Calculated properties

Task: estimate the GGA-PBEsol result for Al1 As1 In1 P1 (R3m, No. 160) (+2% biaxial strain in the (0001) plane).
Answer: strain energy 8.206 meV atom⁻¹ and average in-plane normal stress (+ tensile, − compressive) 2.680 GPa

Task: estimate the HSE06@PBE result for Na3 Nb1 O8 (I4̄2m, No. 121) (+2% biaxial strain in the (001) plane, other dimensions held).
Answer: calculated band gap Eg 5.09 eV